Calculated properties

r2SCAN+rVV10 gives C10H8I2N2O2Pb (space group C2/c) a formation enthalpy of -0.11 eV/atom.

DFT-r2SCAN predicts that Cu2Ag3In4 (space group C2/m) has a ρλ product along the least favorable axis of 16.7 ×10⁻¹⁶ Ω m².

DFT-r2SCAN gives In5ZnCo2 (space group P4_2/m) a mean combined spin moment of each Co atom and the polarization it induces of 0.50 μB.

DFT-r2SCAN gives AgPtMg3 (space group Cmcm) a CIELAB lightness L* of 85, an a* value of 2, a b* value of 1 and a CIELAB chroma of 2.

DFT-r2SCAN predicts that Pd7Ta (space group I4/mmm) has a nearest-neighbour Pd–Pd distance of 2.72 Å and a Ta–Pd nearest-neighbor distance of 2.72 Å.

DFT-r2SCAN gives Ir3V2Mg (space group P4/mmm) a bandgap calculated with spin–orbit coupling (SOC) of 0.00 eV.

DFT-r2SCAN predicts that V8Nb3Hf (space group P3m1) has an absorption cross section per unit volume of a small sphere in water from 400 to 700 nm of 9.7 μm²/μm³ and an absorption cross section per unit volume of a small sphere in water from 700 to 1350 nm of 3.1 μm²/μm³.

DFT-r2SCAN gives YAg2Au8 (space group C2/m) a Fermi-level density of states of 0.27 per eV per atom.

r2SCAN+U gives WAlSr2O6 (space group I4/mmm) a ⟨q_Bader⟩(Sr) of 1.62 e, a ⟨q_Bader⟩(Al) of 2.60 e, a ⟨q_Bader⟩(W) of 2.84 e and a ⟨q_Bader⟩(O) of -1.45 e.

DFT-r2SCAN predicts that Sn2InAu3 (space group I4/mmm) has an average atomic basin volume of gold from Bader analysis of 26.0 Å³, an average atomic basin volume of indium from Bader analysis of 19.2 Å³ and an average atomic basin volume of tin from Bader analysis of 20.5 Å³.

DFT-r2SCAN predicts that Ni2RuPt (space group P4/mmm) has a Fermi-level density of states of 0.77 per eV per atom.

DFT-r2SCAN predicts that GaIrSr (space group P4/nmm) (remark: metallic, and in good metals electrons carry most of the heat) has a Pugh ratio (K/G) of 1.34, a longitudinal sound velocity of 3.33 km s⁻¹, a transverse acoustic velocity of 2.04 km s⁻¹, a mean sound velocity vm of 2.25 km s⁻¹, a Debye temperature of 233 K and a minimum lattice thermal conductivity of 0.50 W/m·K.

r2SCAN with spin–orbit coupling gives Ti2GeO6 (space group Ibam) a SOC-induced valence-band spin splitting of 0.00 meV, a linear spin-splitting coefficient for holes of 0.00 eV Å, a conduction band spin-splitting energy of 0.00 meV and a spin-splitting coefficient αCB of 0.00 eV Å.

DFT-r2SCAN predicts that SrSO4 (space group P21/c) has a compression modulus of 67 GPa. Experiment gives SrSO4 (celestite, Pnma) a bulk modulus of 82.5 GPa (isotropic polycrystal average).

DFT-r2SCAN gives AlPt2Si (space group P4mm) an average atomic basin volume of platinum from Bader analysis of 21.8 Å³, an average atomic basin volume of aluminum from Bader analysis of 4.9 Å³ and an average atomic basin volume of silicon from Bader analysis of 10.4 Å³.

r2SCAN+rVV10 gives CsHg2AuBr8 (space group P-1) a formation enthalpy of -0.66 eV/atom.

DFT-r2SCAN gives CoHoGe (space group Pnma) (remark: 4f moments left out) a volume dependence of the magnetic moment, ∂ln m/∂ln V of 3.19 and a bulk modulus under hydrostatic loading of 86.2 GPa.

r2SCAN+rVV10 predicts that GaHgCl3 (space group P2_1) has an electron effective mass me* at 10° from a of 0.56 m_e, an electron m* (∥ b) of 0.73 m_e and an effective mass of electrons at an angle of 10° to the normal of the ab plane of 1.2 m_e.

DFT-r2SCAN predicts that Ag7Au3Sn (space group P3m1) has a ρλ product along the least favorable axis of 18.6 ×10⁻¹⁶ Ω m².

DFT-r2SCAN gives SnPdSr (space group P-62m) an average atomic basin volume of strontium from Bader analysis of 18.7 Å³, an average atomic basin volume of palladium from Bader analysis of 26.6 Å³ and an average atomic basin volume of tin from Bader analysis of 28.2 Å³.

DFT-r2SCAN gives BiGaIn4 (space group P4/mmm) a CIELAB lightness L* of 94, an a* value of 0.00, a b* value of 0.00 and a CIELAB chroma of 0.00.

r2SCAN+U+rVV10 predicts that NiHCl4 (space group P-1) has a hole effective mass at 11 degrees from the crystallographic a direction of 2.0 m_e and a hole mass mh at 7° off the b-axis of 9.0 m_e.

DFT-r2SCAN gives CaLa4Al5 (space group P4/mmm) an elastic modulus c11 of 63.7 GPa, an elastic modulus c12 of 32.3 GPa, an elastic modulus c13 of 47.6 GPa, an elastic modulus c33 of 55.5 GPa, an elastic modulus c44 of 48.2 GPa and an elastic modulus c66 of 54.8 GPa.

DFT-r2SCAN gives BaInBO3F2 (space group P6_3/m) an effective hole mass parallel to the ab plane of 3.9 m_e.